crystal & case & theory & remark & ⁶⁹Ga isotropic HFC constant [MHz] & smallest-magnitude principal component of the ⁶⁹Ga HFC tensor [MHz] & ⁶⁹Ga hyperfine coupling Ayy (intermediate-magnitude principal value) [MHz] & ⁶⁹Ga hyperfine tensor eigenvalue of greatest magnitude [MHz] \\
\hline
non-crystalline In-Ga oxide of metal composition In:Ga = 1:2 & Ga atom (neighbours O at 1.80, 1.86 and 1.89 Å; nearest metal Ga at 2.92 Å; 1.84 Å from the defect) with the most spin in its sphere at an O vacancy (charge +1; the missing O was bonded to 1 In and 3 Ga; nearest metals Ga at 1.8 Å, Ga at 1.8 Å, Ga at 2.3 Å, In at 2.8 Å and Ga at 3.1 Å) & DFT-r2SCAN & not checked against measurements; a learned potential made the glass; this method's Ga and In couplings were 30 to 70% too small in two measured radicals; the isotropic part lacks core polarization; this form is never the stable one in HSE06 & 2123 & 2051 & 2053 & 2266 \\